Calculated properties

wurtzite gallium mononitride (P6₃mc), vacant gallium site complexed with sulfur substituting for nitrogen, charge -1, C1 but nearly Cs symmetry, local vibrational mode: the 2nd highest of 4, in a phonon gap by HSE06 at r2SCAN's lattice (remark: its lab check passed, but had no case like this) => harmonic wavenumber 389 cm-1
ordered Hf₀.₅Zr₀.₅O₂ (Pc), tantalum substituting for hafnium complexed with scandium substituting for hafnium, polar orthorhombic phase, Hf and Zr in alternate (001) planes, charge +1, spin 1/2, about C1 symmetry, nucleus: Sc with 7 O at 2.11 to 2.42 Å, part of the defect, 2.16 Å from the atom with the most spin by DD-PBE0 on HSE06 geometries => net spin on the atom (in its Voronoi cell) -0.010 electrons
clean (1̄11) surface of HfO₂ in the monoclinic phase, band of the antisymmetric Mo-F stretch of F bonded to Mo (one mode per cell) at the reacting site after the step MoF6 → MoF5* + F*, cell area 1.3 nm² by DFT (PBEsol) (remark: not checked against measurements; other bonds also changed, which the equation doesn't show; the product may have lower forms; rough, from few k-points) => infrared intensity (per cell, summed over both in-plane directions) 280 km/mol
4H-carborundum, silver in an interstitial position, 4H polytype, charge 0, spin 1/2, about Cs symmetry, nucleus: C with 3 Si at 1.77 to 1.85 Å and 1 Ag at 2.00 Å, 3.34 Å from the atom with the most spin by r2SCAN on HSE06 geometries (remark: this charge is never the stable one) => net spin on the atom (in its Voronoi cell) 0.056 electrons
amorphous In-Ga-Zn oxide (In:Ga:Zn = 2:1:3), hydroxyl's O at interstitial H (charge +1) by LAK ΔSCF on r2SCAN geometries (remark: a learned potential made the glass; some sites include a lasting rearrangement of the glass) => scatter (1σ) of the core-level O 1s binding-energy shift (over 29 sites) 0.39 eV
amorphous Ga-Zn-O with Ga:Zn = 1:2, Zn atom (bonded to 3 O; to 4 O without the defect; 2.28 Å from the defect) at an O vacancy holding two H (charge 0; as two H on metals; the missing O was bonded to 4 Zn; nearest metals Zn at 1.6 Å, Zn at 1.8 Å, Zn at 2.3 Å, Zn at 2.6 Å and Zn at 3.4 Å) by r2SCAN meta-GGA (remark: not checked against measurements; a learned potential made the glass; with the core hole its sign may differ) => initial-state Zn 1s binding-energy shift (relative to its element's mean in the defect-free film) 1.20 eV, initial-state Zn 1s binding-energy shift (relative to the same atom without the defect) 0.65 eV
RuTi (Pm3̄m), Zr in solid solution, element-rich limits at μi = μi(pure element) or where a vacancy formation energy reaches zero, other compounds neglected by optB86b-vdW on r2SCAN geometries (remark: the same calculation in r2SCAN missed its lab check; may not be converged with the cell's size; this route is in doubt) => equilibrium activation energy of diffusion by Ru vacancies, from its most stable site (Ru-rich) 10.04 eV, equilibrium activation energy of diffusion by Ru vacancies, from its most stable site (Ti-rich) 5.46 eV
C at the Σ17 (530)[001] symmetrical tilt grain boundary in body-centred cubic W, 0.88 nm² per solute atom by r2SCAN meta-GGA (remark: only its sign was checked against measurements) => Rice-Wang change in the work of separation per solute atom (negative if embrittling) (solute at its most stable site on either fracture surface) -0.66 eV, change in the work of separation per area (solute at its most stable site on either fracture surface) -0.12 J/m²
boron nitride (F4̄3m) by r2SCAN meta-GGA => Bader charge of N (on the site beside 4 B) -2.25 e, Bader charge of B (on the site beside 4 N) 2.25 e
ditantalum carbide (P3̄m1), vacancy-mediated potassium diffusion, replacing tantalum, with a tantalum-site vacancy as its partner by r2SCAN meta-GGA => magnetic moment of K (in the lowest state) 0 μB, relaxation volume (in the lowest state) 4.0 Å³, shortest K-C distance (in the lowest state) 2.74 Å, shortest K-Ta distance (in the lowest state) 2.80 Å
gaseous P(NHMe)3, name: tris(methylamino)phosphine by CCSD(T)//ωB97X-D3(BJ) (remark: not checked against measurements) => vertical ionization energy 7.99 eV, adiabatic ionization energy 7.15 eV
gas-phase ligand exchange Sb(N(CH3)2)3 + Zn(C2H5)2 → Sb(N(CH3)2)2(C2H5) + Zn(N(CH3)2)(C2H5) by transition-state theory with Eckart tunneling on ωB97M-V//ωB97X-D3(BJ) (remark: not checked against measurements) => log10 of the reaction probability per collision (100 °C, high-pressure limit) -14.1, log10 of the reaction probability per collision (200 °C, high-pressure limit) -12.8, log10 of the reaction probability per collision (300 °C, high-pressure limit) -11.8, log10 of the reaction probability per collision (400 °C, high-pressure limit) -11.1
diamond cubic elemental silicon, substitutional platinum impurity complexed with a substitutional gallium impurity, most stable configuration of each charge state by r2SCAN meta-GGA (remark: the spin is unsure) => lowest principal value of the elastic dipole (positive if it expands the crystal) (charge -1, Fermi level at the valence band top) -5.8 eV, middle principal value of the elastic dipole (positive if it expands the crystal) (charge -1, Fermi level at the valence band top) -3.9 eV, highest principal value of the elastic dipole (positive if it expands the crystal) (charge -1, Fermi level at the valence band top) 11.8 eV
initially bare TaN(100) in its cubic phase, after O-for-N substitution of 1.3 N per nm² at 2 O per N, 0.77 nm² surface cell by r2SCAN+rVV10 (remark: a rebuilt layer, which a real surface needn't reach; r2SCAN+rVV10's magnetism here may be an artefact; the starting surface has a lower form) => mean Bader charge before the modification (surface Ta bonded to 1 O of the added atoms) 1.90 e, mean Bader charge after the modification (surface Ta bonded to 1 O of the added atoms) 2.53 e, mean length of the intact back bonds to N before the modification (surface Ta bonded to 1 O of the added atoms) 2.203 Å, mean length of the intact back bonds to N after the modification (surface Ta bonded to 1 O of the added atoms) 1.943 Å
layered h-Al₀.₆₇Sc₀.₃₃N (constrained flat) doped with 4.17 cat.% Si and with C on 4.17% of the anion sites, stress-free, Al₃₀Sc₁₆Si₂C₂N₄₆ SQS supercell, one configuration by HSE06 on r2SCAN+rVV10 geometries (remark: not checked against measurements) => energy relative to the wurtzite phase 110.9 meV per formula unit
Ti₂AlC (P6₃/mmc), vacancy-mediated niobium diffusion, replacing aluminum, with an aluminum-site vacancy as its partner by PBEsol on r2SCAN geometries (remark: the same calculation in r2SCAN missed its lab check; an upper bound) => activation energy of diffusion at a fixed vacancy concentration 0.57 eV